DFT results

Sr₄Au₄BiSb in P4/m / DFT (PBEsol) / longitudinal speed of sound in a polycrystal: 2.879 km/s / transverse speed of sound in a polycrystal: 1.415 km/s / elastic Debye temperature: 157.3 K
Hf₂PdAu₃ in P4mm, substitutional Zr on the Hf site (ZrHf) (next to 9 Au and 1 Pd), 1 out of 8 / HSE06 hybrid DFT / density of states within about 0.4 eV of the Fermi level: 0.212 states/eV per atom